{"formula": "one Ne atom on free-standing monolayer h-BN with a divacancy", "xc": "transition-state theory on r2SCAN+rVV10", "remark": "not checked against measurements; bonds of the sheet break open; rough, by a factor of ten or more; no tunnelling", "log10 of the rate of crossing the barrier through the sheet in s⁻¹ (per opening, from the gas at 1 bar, 25 °C)": -40.2, "log10 of the prefactor for crossing the barrier through the sheet in s⁻¹ (per opening, from the gas at 1 bar, 25 °C)": 6.0, "log10 of the rate of crossing the barrier through the sheet in s⁻¹ (per opening, from the gas at 1 bar, 400 °C)": -14.2, "log10 of the prefactor for crossing the barrier through the sheet in s⁻¹ (per opening, from the gas at 1 bar, 400 °C)": 6.2}
{"formula": "indium phosphide (InP)", "case": "carbon on the phosphorus site (C_P), q = -1, defect density 1×10²⁰ cm⁻³, without phonon-carrier scattering", "xc": "HSE06 (partly with r2SCAN force constants) + T-matrix and Boltzmann transport", "remark": "the same calculation in r2SCAN missed its lab check on dopants that give free carriers; the defect's scattering is probably a little low", "mean phonon-defect scattering rate (0.5 THz) [ns⁻¹]": 0.0046, "mean phonon-defect scattering rate (1 THz) [ns⁻¹]": 0.15, "mean phonon-defect scattering rate (1.5 THz) [ns⁻¹]": 2.8, "mean phonon-defect scattering rate (2 THz) [ns⁻¹]": 20, "mean phonon-defect scattering rate (3 THz) [ns⁻¹]": 87}
{"formula": "the gas-phase dissociative electron attachment e⁻ + Al(NCO)2 → Al(NCO)⁻ + NCO", "xc": "ωB97M-V//ωB97X-D3(BJ)", "remark": "not checked against measurements", "thermochemical threshold energy at 0 K [eV]": 2.92}
{"formula": "CH3CNCH3* → CH3CNCH2* + H* on Al/Ir-terminated IrAl(110)", "xc": "optB88-vdW//rev-vdW-DF2", "remark": "not checked against measurements", "reaction energy (each species adsorbed separately) [eV]": 0.46}